Computed values

Task: estimate the r2SCAN result for an H that isn't a hydroxyl's at an O vacancy holding one H (charge 0; with one electron trapped on metals) in amorphous In-Ga-Zn-O (In:Ga:Zn = 4:1:1) (remark: not checked against measurements; a learned potential made the glass; such forms are almost never the stable ones; most sites may ionize in a larger cell; some sites aren't minima in HSE06; some sites ionize in HSE06).
Answer: ⟨a_iso(¹H)⟩ over 7 sites 36 MHz, min a_iso(¹H) over 7 sites 9 MHz, maximum isotropic ¹H hyperfine coupling constant over 7 sites 97 MHz and ¹H isotropic HFCC std. dev. (1σ, 7 sites) 31 MHz

Task: estimate the LAK on r2SCAN geometries result for an H that isn't a hydroxyl's at an O vacancy holding one H (charge 0; with one electron trapped on metals) in amorphous In-Ga-Zn oxide (In:Ga:Zn = 1:3:6) (remark: not checked against measurements; a learned potential made the glass; such forms are almost never the stable ones; some sites may ionize in a larger cell).
Answer: isotropic ¹H hyperfine coupling (mean over the 3 sites where it's bonded to 1 In and 1 Zn) 81 MHz

Q: What does HSE06 on r2SCAN geometries give for an H atom (neighbours Zn at 1.54 Å (which has 3 O), In at 2.31 Å (6 O); nearest O at 2.47 and 2.55 Å) at an O vacancy holding one H (charge 0; as H on metal; the missing O was bonded to 2 In and 1 Zn; nearest metals In at 1.8 Å, In at 1.9 Å, Zn at 2.2 Å, Zn at 2.5 Å and In at 3.5 Å) in low-density amorphous InGaZnO4 (5.24 g/cm³) (remark: not checked against measurements; a learned potential made the glass; this form is never the stable one in HSE06)?
A: The isotropic ¹H HFCC is 7.1 MHz, the ¹H A-tensor principal value (smallest by absolute value) is 6.3 MHz, the ¹H A-tensor principal value (middle by absolute value) is 6.6 MHz and the ¹H HFCC (largest-magnitude principal component) is 8.5 MHz.

Task: estimate the LAK on r2SCAN geometries result for an H that isn't a hydroxyl's at an O vacancy holding one H (charge 0; with one electron trapped on metals) in amorphous In-Ga-Zn-O (In:Ga:Zn = 1:2:1) (remark: not checked against measurements; a learned potential made the glass; such forms are almost never the stable ones; some sites may ionize in a larger cell).
Answer: ⟨a_iso(¹H)⟩ over 13 sites 38 MHz, min a_iso(¹H) over 13 sites 6 MHz, maximum isotropic ¹H hyperfine coupling constant over 13 sites 132 MHz, ¹H isotropic HFCC std. dev. (1σ, 13 sites) 38 MHz, isotropic ¹H hyperfine coupling (mean over the 4 sites where it's bonded to 1 Ga) 25 MHz and isotropic ¹H hyperfine coupling (mean over the 3 sites where it's bonded to 1 In and 1 Ga) 61 MHz

Q: What does HSE06 on r2SCAN geometries give for an H atom (neighbours Zn at 1.82 Å (which has 2 O), Zn at 1.83 Å (3 O), Zn at 1.86 Å (3 O); nearest O at 2.83 and 2.91 Å) at an O vacancy holding one H (charge 0; as H on metal; the missing O was bonded to 4 Zn; nearest metals Zn at 1.8 Å, Zn at 1.8 Å, Zn at 2.2 Å, Zn at 2.7 Å and Zn at 3.3 Å) in amorphous Ga-Zn oxide (Ga:Zn = 1:5) (remark: not checked against measurements; a learned potential made the glass; it may ionize in a larger cell; this form is never the stable one in HSE06)?
A: The isotropic ¹H HFCC is 9.9 MHz, the ¹H A-tensor principal value (smallest by absolute value) is 8.4 MHz, the ¹H A-tensor principal value (middle by absolute value) is 8.7 MHz and the ¹H HFCC (largest-magnitude principal component) is 12.5 MHz.

Task: estimate the r2SCAN result for an H atom (neighbours Zn at 1.71 Å (which has 4 O), Zn at 1.85 Å (3 O), In at 1.96 Å (4 O); nearest O at 2.42 and 2.52 Å) at an O vacancy holding two H (charge +1; as two H on metals; the missing O was bonded to 1 In and 3 Zn; nearest metals Zn at 1.7 Å, In at 1.9 Å, Zn at 2.2 Å, Zn at 2.7 Å and In at 3.2 Å) in amorphous indium zinc oxide with an atomic In:Zn ratio of 1:2 (remark: a learned potential made the glass; this form is never the stable one in HSE06).
Answer: isotropic ¹H HFCC 380 MHz, ¹H A-tensor principal value (smallest by absolute value) 379 MHz, ¹H A-tensor principal value (middle by absolute value) 380 MHz and ¹H HFCC (largest-magnitude principal component) 382 MHz

Q: What does HSE06 on r2SCAN geometries give for an H that isn't a hydroxyl's at an O vacancy holding one H (charge 0; with one electron trapped on metals) in amorphous indium gallium oxide with an atomic In:Ga ratio of 1:5 (remark: not checked against measurements; a learned potential made the glass; such forms are almost never the stable ones; some sites may ionize in a larger cell; some sites aren't minima in HSE06)?
A: The ⟨a_iso(¹H)⟩ over 13 sites is 43 MHz, the min a_iso(¹H) over 13 sites is 5 MHz, the maximum isotropic ¹H hyperfine coupling constant over 13 sites is 168 MHz, the ¹H isotropic HFCC std. dev. (1σ, 13 sites) is 47 MHz, the isotropic ¹H hyperfine coupling (mean over the 7 sites where it's bonded to 2 Ga) is 18 MHz and the isotropic ¹H hyperfine coupling (mean over the 4 sites where it's bonded to 1 In and 1 Ga) is 73 MHz.

Q: What does r2SCAN give for an H atom (neighbours Ga at 1.74 Å (which has 4 O), Ga at 1.81 Å (4 O); nearest O at 2.44 and 2.44 Å) at an O vacancy holding one H (charge 0; as H on metal; the missing O was bonded to 3 Ga; nearest metals Ga at 1.8 Å, Ga at 2.0 Å, Ga at 2.3 Å, In at 2.9 Å and Zn at 3.1 Å) in amorphous In-Ga-Zn-O (In:Ga:Zn = 1:4:1) (remark: not checked against measurements; a learned potential made the glass; the structure isn't a minimum in HSE06; this form is never the stable one in HSE06)?
A: The isotropic ¹H HFCC is 11.4 MHz, the ¹H A-tensor principal value (smallest by absolute value) is 9.7 MHz, the ¹H A-tensor principal value (middle by absolute value) is 10.5 MHz and the ¹H HFCC (largest-magnitude principal component) is 14.1 MHz.

Task: estimate the HSE06 on r2SCAN geometries result for an H atom (neighbours Zn at 1.86 Å (which has 3 O), In at 1.93 Å (5 O), In at 2.23 Å (5 O); nearest O at 2.35 and 2.56 Å) at an O vacancy holding one H (charge 0; as H on metal; the missing O was bonded to 2 In and 2 Zn; nearest metals Zn at 1.9 Å, In at 2.1 Å, In at 2.3 Å, Zn at 2.4 Å and Ga at 2.7 Å) in amorphous In-Ga-Zn-O (In:Ga:Zn = 2:1:2) (remark: not checked against measurements; a learned potential made the glass; it may ionize in a larger cell; this form is never the stable one in HSE06).
Answer: isotropic ¹H HFCC -2 MHz, ¹H A-tensor principal value (smallest by absolute value) 0.8 MHz, ¹H A-tensor principal value (middle by absolute value) -3.1 MHz and ¹H HFCC (largest-magnitude principal component) -3.7 MHz

Q: What does HSE06 on r2SCAN geometries give for an H atom (neighbours Ga at 1.55 Å (which has 3 O), Ga at 2.18 Å (3 O); nearest O at 2.46 and 2.74 Å) at an O vacancy holding one H (charge 0; as H on metal; the missing O was bonded to 3 Ga; nearest metals Ga at 1.7 Å, Ga at 1.8 Å, Ga at 2.0 Å, Ga at 3.2 Å and Ga at 3.5 Å) in amorphous gallium zinc oxide with an atomic Ga:Zn ratio of 5:1 (remark: not checked against measurements; a learned potential made the glass; this form is never the stable one in HSE06)?
A: The isotropic ¹H HFCC is 106 MHz, the ¹H A-tensor principal value (smallest by absolute value) is 99.0 MHz, the ¹H A-tensor principal value (middle by absolute value) is 102 MHz and the ¹H HFCC (largest-magnitude principal component) is 118 MHz.

Task: estimate the r2SCAN result for an H atom (neighbours Ga at 2.04 Å (which has 4 O); nearest O at 2.29 and 2.36 Å) with the most spin in its sphere at interstitial H (charge 0; as H on metal; nearest metals Ga at 2.0 Å, Ga at 2.7 Å, Ga at 2.8 Å, Ga at 3.0 Å and Ga at 3.1 Å) in amorphous indium gallium oxide with an atomic In:Ga ratio of 1:2 (remark: a learned potential made the glass; this form is never the stable one in HSE06).
Answer: isotropic ¹H HFCC 1261 MHz, ¹H A-tensor principal value (smallest by absolute value) 1255 MHz, ¹H A-tensor principal value (middle by absolute value) 1258 MHz and ¹H HFCC (largest-magnitude principal component) 1270 MHz

Task: estimate the HSE06 on r2SCAN geometries result for an H atom (neighbours Ga at 1.56 Å (which has 3 O), Zn at 1.92 Å (3 O); nearest O at 2.51 and 2.71 Å) at an O vacancy holding two H (charge +1; as two H on metals; the missing O was bonded to 1 In, 1 Ga and 2 Zn; nearest metals Ga at 1.7 Å, Zn at 1.9 Å, Zn at 2.3 Å, In at 2.8 Å and Zn at 3.5 Å) in amorphous In-Ga-Zn oxide (In:Ga:Zn = 1:3:2) (remark: a learned potential made the glass; this form is never the stable one in HSE06).
Answer: isotropic ¹H HFCC 50.5 MHz, ¹H A-tensor principal value (smallest by absolute value) 46.3 MHz, ¹H A-tensor principal value (middle by absolute value) 48.6 MHz and ¹H HFCC (largest-magnitude principal component) 56.6 MHz